AM05 run on ordered Ga0.5Al0.5N [No. 156], +2% uniaxial strain along [1-100], other dimensions held finished: hole eff. mass (directional harmonic avg.) = 0.590 m_0
SCAN run on Ga2Al2P3As [No. 38], +5.4% shear strain between [001] and [010] finished: hole eff. mass (directional harmonic avg.) = 0.290 m_0, energy difference ΔE with respect to the unstrained lattice = 12.77 meV per atom, shear stress τ = 3.573 GPa
r²SCAN run on Y3Sc2AlN6 [No. 156] finished: hole eff. mass (directional harmonic avg.) = 0.414 m_0
GLLB-SC run on Ga4B3P7 [No. 8], +1.5% uniaxial strain along [001] finished: hole eff. mass (directional harmonic avg.) = 0.287 m_0
PBE+D3(BJ) run on InGaSeS [No. 156], at 1 GPa finished: hole eff. mass (directional harmonic avg.) = 0.203 m_0
GGA-PBE run on Sn2GeSiO8 [Pmmm], +2% biaxial strain in the (100) plane finished: hole eff. mass (directional harmonic avg.) = 1.704 m_0, energy difference ΔE with respect to the unstrained lattice = 6.798 meV per atom, mean in-plane stress (negative in compression) = 5.120 GPa
GGA-PBE run on C2SiN4 [No. 9], +1.5% shear strain between [010] and [001] (remark: doubtful) finished: hole eff. mass (directional harmonic avg.) = 1.131 m_0
GGA-PBE run on Sb3V3N8 [No. 6] finished: hole eff. mass (directional harmonic avg.) = 0.755 m_0
LDA run on cubic perovskite potassium lead tribromide [No. 221] finished: hole eff. mass (directional harmonic avg.) = 0.116 m_0, Hill shear modulus = 8.47 GPa, Young's modulus E in the Hill approximation = 22.74 GPa, elastic stiffness c11 = 60.14 GPa, elastic stiffness c12 = 6.05 GPa
PBE+D3 run on zinc metasilicate [No. 8], +2% uniaxial strain along [001], other dimensions held (remark: doubtful) finished: hole eff. mass (directional harmonic avg.) = 1.421 m_0
SCAN run on InAl5Sb2As4 [No. 25] (remark: doubtful) finished: hole eff. mass (directional harmonic avg.) = 0.339 m_0
r2SCAN+rVV10 run on 1T-hafnium diselenide, +1% biaxial strain in the (0001) plane finished: hole eff. mass (directional harmonic avg.) = 0.562 m_0, energy difference ΔE with respect to the unstrained lattice = 2.193 meV per atom, mean in-plane stress (negative in compression) = 1.439 GPa
GGA-PBEsol run on ordered Ge0.5Si2.5N4 [No. 6], +1.12% shear strain between [001] and [010] finished: hole eff. mass (directional harmonic avg.) = 1.028 m_0
LDA run on zirconium tetrachloride [No. 13] (remark: doubtful) finished: hole eff. mass (directional harmonic avg.) = 1.367 m_0
rev-vdW-DF2 run on MoSeTe [No. 164], +1.2% biaxial strain in the (0001) plane finished: hole eff. mass (directional harmonic avg.) = 1.065 m_0, energy difference ΔE with respect to the unstrained lattice = 3.362 meV per atom, mean in-plane stress (negative in compression) = 2.034 GPa
GGA-PBEsol run on InGaAl2P4 [No. 8] finished: hole eff. mass (directional harmonic avg.) = 0.269 m_0